r2SCAN gives Sr2TiTaO6 in P4/mmm, No. 123 a density of states within about 0.2 eV of the Fermi energy of 0.214 states/eV per atom.
SCAN gives RuIr in C2/m, No. 12 a density of states within about 0.2 eV of the Fermi energy of 0.837 states/eV per atom and a ⟨vF⟩ of 6.823 10⁵ m/s.
PBEsol predicts that ordered CdSe0.2Te0.8 in R3m, No. 160 (+1.6% biaxial strain in the (0001) plane) has a volume of 33.6 Å3/atom.
PBE gives AgIn in P3m1, No. 156 (-0.8% uniaxial strain along [0001]) (remark: doubtful) a density of states within about 0.2 eV of the Fermi energy of 0.326 states/eV per atom.
LDA predicts that tetragonal Cu2HgI4 (-2.4% uniaxial strain along [110]) (remark: doubtful: the gap is so narrow that the bands may be inverted) has a directionally averaged hole effective mass (harmonic mean) of 0.253 m_e.
r2SCAN predicts that TaRuS4 in P2_1/c, No. 14 (at 5 GPa) has a longest Ta–neighbour distance in the first coordination sphere of 2.472 Å and a volumetric strain of -3.256 %.
LDA predicts that Ga3Al3AsP5 in P1, No. 1 (at 1.5 GPa) has an electron effective mass m* of 0.40 m_e.
PBE predicts that CaRuO2Se in P4/mmm, No. 123 (at 10 GPa) has a density of states within about 0.2 eV of the Fermi energy of 0.526 states/eV per atom.
LAK gives Mg3Ag2Te4 in P-43m, No. 215 a ν (Hill average) of 0.316, a longitudinal wave speed cL in a polycrystal of 3.589 km s⁻¹, a vt (polycrystal) of 1.863 km s⁻¹ and a Debye temperature from elastic constants of 194.4 K.
PET-OMAD-S (machine-learned potential) gives Na4AsBr in I4/mmm, No. 139 (-2% biaxial strain in the (001) plane) (remark: without LO-TO splitting) an ω_max(Γ) of 213 1/cm.
PET-OMAD-S (machine-learned potential) predicts that CoNiSi2 in Pmc21 (-1.5% biaxial strain in the (010) plane) has a strain energy Es of 6.120 meV atom⁻¹ and a mean in-plane stress (negative in compression) of -5.689 GPa.
PBEsol gives a sheet of SnSiS2Se2 (+2.4% biaxial strain in its plane) a calculated bandgap of 0.18 eV.
PBE gives C15b Laves phase MgCu4Sn a calculated bandgap of 0.00 eV.
PBEsol gives ScNbSi2 in Amm2, No. 38 a formation energy per atom of -0.46 eV/atom.
LDA gives a freestanding sheet of GeBiSbS4 a minimum optical phonon frequency ω_min at the Γ point (imaginary modes negative) of 46.45 1/cm.
PBE gives ordered Ga0.5Al0.5N in P3m1, No. 156 (+3.6% uniaxial strain along [1-100]) an average lateral strain of -0.799 %.
PBE predicts that MnCoSn4 in I422, No. 97 (+2.25% biaxial strain in the (110) plane, other dimensions held) (remark: doubtful) has an average distance from each atom to its closest neighbor of 2.813 Å, a smallest first-neighbour distance of manganese of 2.747 Å and a longest Mn–neighbour distance in the first coordination sphere of 2.864 Å.
PBEsol gives WNb2VO8 in Pm (+1.5% uniaxial strain along [100]) (remark: doubtful) a magnetic moment of 0.14 μ_B/atom.
PW91 predicts that ordered Na0.5Li0.5NbO3 in R3, No. 146 (+0.5% biaxial strain in the (0001) plane) (remark: doubtful) has a directionally averaged hole effective mass (harmonic mean) of 2.977 m_e.
r2SCAN predicts that InSb (remark: doubtful: the gap is so narrow that the bands may be crossed or inverted) has a calculated minimum direct band gap of 0.018 eV. In the lab, it shows a band gap of 0.18 eV (sphalerite, at Γ).
PBE predicts that cubic SrTiO3 (remark: doubtful: it includes the strain energy of another functional's geometry) has a ΔE relative to R3m of 0.73 meV atom⁻¹.
CHGNet 0.3.0 (machine-learned potential) predicts that BaSb2O6 in P-31m, No. 162 (+1.2% biaxial strain in the (0001) plane) has a minimum optical phonon frequency ω_min at the Γ point (imaginary modes negative) of 77.68 1/cm.
r2SCAN gives In2O in Pn-3m, No. 224 a volume of 21.3 Å3/atom.
WC gives ordered CuAl0.5Ga0.5O2 in P-3m1, No. 164 (-1% biaxial strain in the (0001) plane) an electron effective mass m* of 0.52 m_e.